Simulation summary

With r2SCAN on r2SCAN+rVV10 geometries, we obtain for the adsorbed product of the step O-VCl3* + NH3 → O-VCl2(NH2)* + HCl (earlier: VCl4 binds at O-H and loses Cl as HCl) on α-cristobalite SiO2(101) surface with 4.9 single silanol groups per nm² (coverage 0.61 per nm²) (remark: the product may have lower forms) an adsorption-induced vacuum level shift ΔE_vac (relative to the surface without adsorbate) of -0.02 eV. Calculations on reacted W(CO)6 (split into C6O5W (on Ga and N) and O (on Ga)) on bare GaN(10-10) (coverage 1.01 per nm²) with r2SCAN on r2SCAN+rVV10 geometries (remark: other products may be lower) yield an adsorption-induced vacuum level shift ΔE_vac (relative to the surface without adsorbate) of 0.30 eV. With r2SCAN on r2SCAN+rVV10 geometries, we obtain for intact adsorbed CO2 on clean β-Si3N4(0001) slab (coverage 0.67 per nm²) (remark: the surface is metastable, as it has a lower form) an adsorption-induced vacuum level shift ΔE_vac (relative to the surface without adsorbate) of 0.01 eV. Calculations on reacted Si2Cl6 (split into Cl4Si2 (on O) and 2 × Cl (on Hf)) on hydroxylated m-HfO2(-111) with 2.3 terminal OH, 2.3 bridging OH and 2.3 H2O per nm² (coverage 0.76 per nm²) with r2SCAN on r2SCAN+rVV10 geometries (remark: other products may be lower) yield an adsorption-induced vacuum level shift ΔE_vac (relative to the surface without adsorbate) of 0.85 eV. With r2SCAN on r2SCAN+rVV10 geometries, we obtain for the adsorbed product of the step O-Zr(C5H5)(NMe2)2* → O-ZrH(C5H5)(NMe2)* + MeN=CH2 (earlier: ZrCp(NMe2)3 binds at O-H and loses NMe2 as HNMe2) on hydroxylated m-ZrO2(-111) at a bridging OH coverage of 4.5 nm⁻² (coverage 0.75 per nm²) (remark: the product may have lower forms) an adsorption-induced vacuum level shift ΔE_vac (relative to the surface without adsorbate) of -0.07 eV. Calculations on the adsorbed product of the step O-H* + In(NMe2)3 → O-In(NMe2)2* + HNMe2 on hydroxyl-covered wurtzite-type ZnO(0001) bearing 5.6 bridge-bonded OH groups per square nanometer (coverage 0.92 per nm²) with r2SCAN on r2SCAN+rVV10 geometries (remark: the slab has an unscreened polarization field; the product may have lower forms) yield an adsorption-induced vacuum level shift ΔE_vac (relative to the surface without adsorbate) of 1.50 eV. With r2SCAN on r2SCAN+rVV10 geometries, we obtain for intact adsorbed H2O2 on amorphous Al2O3 with a surface fluorine density of 7.2 nm⁻² (coverage 0.90 per nm²) (remark: one small patch, and a learned potential made the glass; the surface is metastable, as it has a lower form; a bond of the surface opens) an adsorption-induced vacuum level shift ΔE_vac (relative to the surface without adsorbate) of -0.31 eV. With r2SCAN on r2SCAN+rVV10 geometries, we obtain for adsorbed atomic S on (111) face of silicon whose topmost atoms each carry a single hydrogen atom (coverage 0.87 per nm²) (remark: at best metastable, as a reacted form is lower; a bond of the surface opens) an adsorption-induced vacuum level shift ΔE_vac (relative to the surface without adsorbate) of 0.20 eV. With r2SCAN on r2SCAN+rVV10 geometries, we obtain for the adsorbed product of the step O-H* + O-AlMe(OiPr)* → (O)2Al(OiPr)* + CH4 (earlier: AlMe2(OiPr) monomer binds at O-H and loses Me as CH4) on non-crystalline InGaZnO4 carrying 6.9 OH per nm² of surface (coverage 0.86 per nm²) (remark: one small patch, and a learned potential made the glass; the surface is metastable, as it has a lower form; the product may have lower forms) an adsorption-induced vacuum level shift ΔE_vac (relative to the surface without adsorbate) of 0.10 eV. Calculations on reacted N2O (split into N2 (with no bond to the surface) and O (on Ga)) on clean GaAs(110) (coverage 0.74 per nm²) with r2SCAN on r2SCAN+rVV10 geometries (remark: other products may be lower) yield an adsorption-induced vacuum level shift ΔE_vac (relative to the surface without adsorbate) of -0.07 eV. With r2SCAN on r2SCAN+rVV10 geometries, we obtain for reacted hexafluoroacetylacetone (enol) (split into C5HF6O2 (on Y) and H (on O)) on fluorinated bixbyite Y2O3(111) slab with 3.1 bridge-site F atoms per nm² of surface (coverage 0.52 per nm²) (remark: other products may be lower) an adsorption-induced vacuum level shift ΔE_vac (relative to the surface without adsorbate) of 0.12 eV.